r2SCAN gives a (130)-oriented surface of Y4AsS2 (space group Cmcm, no. 63) a WF of 2.84 eV.

r2SCAN gives TaVO4 (space group I41md) a ρ of 7.42 g/cc, an energy above the convex hull of competing phases of -35 meV/atom and a cohesive energy per atom of 6.94 eV per atom.

HSE06 predicts that Ho3CrO6 (space group R-3, no. 148) (remark: 4f levels left out) has a calculated minimum direct band gap of 5.07 eV and a calculated band gap in the presence of spin-orbit coupling of 4.82 eV.

r2SCAN gives a (001)-oriented surface of Y3Mg2Os (space group Cmmm, no. 65) a surface energy σ of 0.85 J/m².

r2SCAN gives Pd13Te2 (space group P-1) a bulk modulus of 159 GPa.

r2SCAN predicts that a (10-12)-oriented surface of FeCo5 (space group P-3m1, no. 164) has a surface energy σ of 2.50 J/m².

r2SCAN predicts that Nb2Rh5 (space group Cmmm, no. 65) has a magnetization M of 0.00 μB/atom.

r²SCAN+rVV10 gives a (100)-oriented surface of Sb2Te2S (space group Pnma, no. 62) a surface energy σ of 0.23 J/m².

r2SCAN predicts that La2MgAl3 (space group R-3m, no. 166) has a volume per atom of 23.5 Å³ per atom.

fully quasi-harmonic phonons in HSE06 (with r²SCAN's k-mesh correction) gives AgIn2PSe2 (space group I-4m2) a directionally averaged coefficient of linear thermal expansion at 300 K from HSE06 within the full quasiharmonic approximation of 6.1 ppm/°C.

phonons alone in r²SCAN, at 300 K predicts that SrPdIn4 (space group Cmcm) has a r2SCAN electron mean free path at 300 K, including any spin-orbit correction of 8.9 nm and a resistivity due to phonon scattering at 300 K, calculated with the r2SCAN functional and any correction for spin-orbit interaction of 20.20 μΩ-cm.

Boltzmann equation in the hybrid HSE06 predicts that Sn2GeSi (space group I-42d, no. 122) (temperature: 900) has an orientationally averaged κph at T = 900 K from the BTE with HSE06 force constants of 14.86 W m-1 K-1, a lattice thermal conductivity along the least conductive direction at 900 K (BTE, HSE06) of 14.06 W m-1 K-1, an anisotropy factor κ_lat(max)/κ_lat(min) at T = 900 K from the BTE with the HSE06 hybrid functional of 1.09 and a mean frequency-normalised phonon linewidth at 900 K from HSE06 Boltzmann transport of 1.70 %.